Computed values

Hf2ZrSe2Te4 in P3m1 (-1.6% uniaxial strain along [11-20]) was studied in mBEEF, where its near-Fermi-level density of states (DOS, window half-width ≈ 0.2 eV) equals 0.172 states/eV per atom.